Calculations on the Ba_Hf–N_O pair in monoclinic HfO2 with HSE06 hybrid DFT (remark: shallow levels aren't counted) yield a q_min (most negative stable charge) of -3 e. Calculations on the F_O–O_i pair in monoclinic Ga2O3 with HSE06 hybrid DFT (remark: F_O–O_i(-1) has rearranged away from the named sites; shallow levels aren't counted) yield a q_min (most negative stable charge) of -1 e. With HSE06 hybrid DFT, we obtain for the Sc_Zr–F_i pair in monoclinic ZrO2 (space group P2_1/c, No. 14) (remark: Sc_Zr–F_i can rearrange into a lower defect; shallow levels aren't counted) a q_min (most negative stable charge) of -2 e. With HSE06 hybrid DFT, we obtain for the Sr_Hf–Sr_Hf pair in ZrHfO4 (space group Pc, No. 7) (ordered alloy phase) (remark: Sr_Hf–Sr_Hf(-4) can rearrange into a lower defect; shallow levels aren't counted) a q_min (most negative stable charge) of -4 e.